DFT results

- elementary step MoO(OH)Br₂* + H* → MoOBr₂* + H₂O* on Mo(321): rev-vdW-DF2 (remark: this method missed its lab check; only an estimate, as no saddle converged; further bonds break past the saddle) activation barrier with respect to the separately adsorbed reactants 1.30 eV
- amorphous InGaZnO4, Zn atom (bonded to 4 O; 3.84 Å from the defect) at interstitial H (charge +1; as a hydroxyl; nearest metals Zn at 2.4 Å, Zn at 2.5 Å, Zn at 2.6 Å, In at 2.7 Å and Zn at 2.9 Å): r2SCAN meta-GGA (remark: not checked against measurements; a learned potential made the glass; includes a lasting rearrangement of the glass; without the cell's charged background, about 0.2 eV higher per unit of positive charge; with the core hole its sign may differ) Zn 1s binding energy shift without final-state effects, relative to the Zn average in the defect-free film -0.10 eV, ΔEB(Zn 1s, initial state) with respect to the same site in the defect-free cell -0.02 eV
- bare TiN(100), reaction Hf(NMe2)3* → Hf(NMe2)2* + NMe2* (further dissociation; following Hf(NMe2)4 → Hf(NMe2)3* + NMe2*; the grafted Hf is bonded to one N of the surface), 1.16 nm² cell: r²SCAN+rVV10 (remark: not checked against measurements; its electronic state is in doubt; other bonds change too) energy of reaction 0.70 eV
- SiO₂ (amorphous, dried, strained and exposed Si, free OH: 1.4/nm²), C atom (in C3H5O2; bonded to 3 H and C) of reacted EtCOOH (split into C3H5O2 (on Si) and H (on O)), surface coverage 0.69 nm⁻²: PBEsol ΔSCF on r²SCAN+rVV10 geometries (remark: its lab check passed, but had no case like this; one small patch, and a learned potential made the glass; the surface is metastable, as it has a lower form; other products may be lower) C 1s core-level binding energy (CLBE, from the surface's pre-adsorption vacuum level, aligned to one measured peak) 291.15 eV
- amorphous HfO₂ film surface with an areal OH density of 6.7/nm², (cyclopentadienyl)tris(dimethylamido)hafnium adsorbed, 1.19 nm² periodic slab model: r²SCAN+rVV10 (remark: not checked against measurements; includes a rearrangement of the surface; one patch of a glass that a learned potential made) adsorption energy of the intact molecule, negative when bound -1.75 eV
- oxygen vacancy in amorphous indium–gallium–zinc oxide (In:Ga:Zn atomic ratio 4:1:1), average over sites, Fermi energy at the conduction band bottom, with respect to ½O₂: HSE06 hybrid DFT (remark: a learned potential made the glass; not checked against measurements) defect formation energy, q = +2 2.62 eV
- gas-phase reaction Ge2H6 + HF → GeH2(GeH3)F + H2: ωB97M-V//PBE0-D3(BJ) enthalpy change of the reaction at 298 K -36.1 kJ/mol, reaction free energy at 298 K and 1 bar -34 kJ/mol, reaction free energy at 500 K and 1 bar -33 kJ/mol, reaction free energy at 700 K and 1 bar -32 kJ/mol
- bare wurtzite ZnO(10-10), ordered monolayer of the thiol C4H10S (R-SH → RS* + H*, R = butyl, H* on a surface anion), 3.98 molecules per square nanometre, with 2 in the computational cell: rev-vdW-DF2 (remark: this kind of calculation missed its lab check; such tilts were far too large) average tail tilt angle from the surface normal 43.5 °